DFT results

HfC (Fm-3m), substitutional La on the Hf site (La(Hf)), rich limits set by the pure elements or spontaneous vacancies, ignoring other compounds by optB86b-vdW on r2SCAN geometries (remark: not checked against measurements) -> dissolution energy of La from bulk La (Hf-rich) 4.25 eV, dissolution energy of La from bulk La (C-rich) 2.83 eV
Ti5Si3 (P63/mcm), B bound to the Si vacancy, B next to 9 Ti, including the vacancy's formation, B taken from B2H6 with release of H2, removed Si referred to the pure element by r2SCAN+rVV10 on rescaled r2SCAN geometries (remark: not checked against measurements) -> solution energy without ZPE correction 1.28 eV, solution energy E_sol with r²SCAN ZPE 0.91 eV
Ni2Si (Pnma), substitutional Ca on the Ni site (Ca(Ni)), the lowest of the inequivalent sites, rich limits set by the pure elements or spontaneous vacancies, ignoring other compounds by RPBE on r2SCAN geometries (remark: not checked against measurements) -> dissolution energy of Ca from bulk Ca (Ni-rich) 2.49 eV, dissolution energy of Ca from bulk Ca (Si-rich) 1.72 eV
V2AlC (P63/mmc), Sn on C's site by RPBE on r2SCAN geometries (remark: not checked against measurements) -> dissolution energy of Sn with bulk Sn and diamond as reference states 8.50 eV
MoSi2 (I4/mmm), substitutional Ca on the Mo site (Ca(Mo)), rich limits set by the pure elements or spontaneous vacancies, ignoring other compounds by PBEsol on r2SCAN geometries (remark: not checked against measurements; may not be converged with the cell's size) -> dissolution energy of Ca from bulk Ca (Mo-rich) 4.36 eV, dissolution energy of Ca from bulk Ca (Si-rich) 2.56 eV
amorphous SiBCN with 8% H and one added Rh atom, charge 0, mean over cells' lowest sites by DD-PBE0 on r2SCAN geometries (remark: not checked against measurements; the glass is a bond-switching model; the guest binds to a flaw of the glass in some cells; the glass settled further in some cells; charge or spin leaves the guest in some cells) -> solution energy with a gas-phase Rh atom as reference -4.20 eV
W2C (P-31m), substitutional Ir on the C site (Ir(C)), the lowest of the inequivalent sites, rich limits set by the pure elements or spontaneous vacancies, ignoring other compounds by PBEsol on r2SCAN geometries (remark: not checked against measurements) -> dissolution energy of Ir from bulk Ir (W-rich) 4.60 eV, dissolution energy of Ir from bulk Ir (C-rich) 4.81 eV
TiSi2 (Cmcm), Cl bound to the Si vacancy, the lowest of the inequivalent Si sites, Cl next to 4 Ti and 8 Si, including the vacancy's formation, Cl taken from HCl with release of H2, removed Si referred to the pure element by RPBE on rescaled r2SCAN geometries (remark: not checked against measurements) -> solution energy without ZPE correction 3.40 eV, solution energy E_sol with r²SCAN ZPE 3.39 eV
amorphous In2O3, one H2O molecule, at one cell's lowest site, centred 2.22 Å from the nearest atom of the undisturbed glass, closest contact H to O 1.37 Å by r2SCAN+rVV10 (remark: not checked against measurements; a learned potential made the glass; for the intact gas, which may also react with the glass) -> energy of solution from the gas phase (negative if energetically favourable) -1.14 eV, vibrational zero-point contribution to the solution energy E_sol 0.06 eV
ZrSi2 (Cmcm), substitutional Hf on the Si site (Hf(Si)), the lowest of the inequivalent sites by optB86b-vdW on r2SCAN geometries (remark: not checked against measurements) -> heat of solution of hafnium (references: bulk Hf and bulk Si) 1.26 eV
TaSi2 (P6222), substitutional Pd on the Ta site (Pd(Ta)) by RPBE on r2SCAN geometries (remark: not checked against measurements) -> heat of solution of palladium (references: bulk Pd and bulk Ta) 1.83 eV
isolated Y atom dissolved in a-SiOₓ of composition x = 1.5, charge +3, Fermi level at mid-gap, mean over cells' lowest sites by r2SCAN+rVV10 on r2SCAN geometries (remark: not checked against measurements; the glass is a bond-switching model; the glass settled further in some cells) -> solution energy referenced to bulk Y 2.40 eV, solution energy with a gas-phase Y atom as reference -1.94 eV
ZrN (Fm-3m), substitutional Nb on the Zr site (Nb(Zr)), rich limits set by the pure elements or spontaneous vacancies, ignoring other compounds by r2SCAN meta-GGA (remark: not checked against measurements) -> dissolution energy of Nb from bulk Nb (Zr-rich) 1.21 eV, dissolution energy of Nb from bulk Nb (N-rich) -1.01 eV
Y2O3 (amorphous), one triplet O2 molecule, at one cell's lowest site, centred 2.05 Å from the nearest atom of the undisturbed glass, closest contact O to O 2.58 Å by rev-vdW-DF2 on r2SCAN+rVV10 geometries (remark: not checked against measurements; a learned potential made the glass; bonds of the glass change; the search can miss sites where the gas takes an electron or reacts; the gas is partly an ion, which semilocal DFT favours) -> energy of solution from the gas phase (negative if energetically favourable) -0.10 eV
TiAlN2 (I41/amd), substitutional Os on the N site (Os(N)), an ordered alloy by RPBE on r2SCAN geometries (remark: not checked against measurements) -> heat of solution of osmium (references: bulk Os, N2) 8.98 eV
excess Ge atom in non-crystalline Ta50N32O18, relaxed from the largest voids, mean over sites by RPBE on r2SCAN geometries (remark: not checked against measurements; a learned potential made the glass) -> solution energy referenced to bulk Ge 1.07 eV